[RPBE + a Boltzmann size-effect model] Ta3B4 (tantalum boride) (Immm), single-crystalline, specularity parameter p = 0, average over crystal orientations (remark: not checked against measurements; its bulk resistivity comes from a calculation that missed its lab check): resistivity at 295 K for a film thickness of 5 nm = 20.6 μΩ cm, resistivity at 295 K for a film thickness of 10 nm = 15.7 μΩ cm, resistivity at 295 K for a film thickness of 20 nm = 13.0 μΩ cm, resistivity at 295 K for a film thickness of 50 nm = 11.4 μΩ cm
[r²SCAN + a Boltzmann size-effect model] Ca2Pt2Cd intermetallic (Immm), (110)-oriented single crystal, current direction [1-11], completely diffuse boundary scattering at the surfaces (remark: not checked against measurements; its bulk resistivity comes from a calculation that missed its lab check): resistivity at 295 K for a film thickness of 5 nm = 30.1 μΩ cm, resistivity at 295 K for a film thickness of 10 nm = 21.1 μΩ cm, resistivity at 295 K for a film thickness of 20 nm = 16.4 μΩ cm